Ba$_2$TiSnO$_6$ (#225) / AM05 (remark: doubtful: the cell and its end members may not have kept one structure) / formation energy referenced to the Pm$\bar{3}$m phases of BaSnO$_3$ and BaTiO$_3$: -14.73 meV atom⁻¹